Calculated properties

DFT-r2SCAN gives GaSiP3 (Pnma) an absorption cross section per particle volume (C$_{abs}$/V) for a small sphere immersed in water, 400 to 700 nm of 5.1 μm²/μm³ and an absorption cross section per particle volume (C$_{abs}$/V) for a small sphere immersed in water, 700 to 1350 nm of 0.63 μm²/μm³.
DFT-r2SCAN gives Sr$_2$RhSi$_3$ (Fmmm) an absorption cross section per particle volume (C$_{abs}$/V) for a small sphere immersed in water, 400 to 700 nm of 20 μm²/μm³ and an absorption cross section per particle volume (C$_{abs}$/V) for a small sphere immersed in water, 700 to 1350 nm of 5.4 μm²/μm³.
DFT-r2SCAN gives monoclinic Sc2ZrTiP4 (P2/m) an absorption cross section per particle volume (C$_{abs}$/V) for a small sphere immersed in water, 400 to 700 nm of 14 μm²/μm³ and an absorption cross section per particle volume (C$_{abs}$/V) for a small sphere immersed in water, 700 to 1350 nm of 10 μm²/μm³.
DFT-r2SCAN predicts that La$_2$PdAu$_3$ (Pmm2) has an absorption cross section per particle volume (C$_{abs}$/V) for a small sphere immersed in water, 400 to 700 nm of 22 μm²/μm³ and an absorption cross section per particle volume (C$_{abs}$/V) for a small sphere immersed in water, 700 to 1350 nm of 7.3 μm²/μm³.
DFT-r2SCAN gives AuIn$_6$Sn$_2$ (P$\bar{6}$2m) an absorption cross section per particle volume (C$_{abs}$/V) for a small sphere immersed in water, 400 to 700 nm of 6.3 μm²/μm³ and an absorption cross section per particle volume (C$_{abs}$/V) for a small sphere immersed in water, 700 to 1350 nm of 1.8 μm²/μm³.
DFT-r2SCAN predicts that LaPtZn (P$\bar{6}$m2) has an absorption cross section per particle volume (C$_{abs}$/V) for a small sphere immersed in water, 400 to 700 nm of 24 μm²/μm³ and an absorption cross section per particle volume (C$_{abs}$/V) for a small sphere immersed in water, 700 to 1350 nm of 4.7 μm²/μm³.
DFT-r2SCAN gives Ca$_2$PdAg (P2$_1$/m) an absorption cross section per particle volume (C$_{abs}$/V) for a small sphere immersed in water, 400 to 700 nm of 34 μm²/μm³ and an absorption cross section per particle volume (C$_{abs}$/V) for a small sphere immersed in water, 700 to 1350 nm of 6.6 μm²/μm³.
DFT-r2SCAN predicts that Sm2CdGe2 (P4/mbm) has an absorption cross section per particle volume (C$_{abs}$/V) for a small sphere immersed in water, 400 to 700 nm of 11 μm²/μm³ and an absorption cross section per particle volume (C$_{abs}$/V) for a small sphere immersed in water, 700 to 1350 nm of 4.6 μm²/μm³.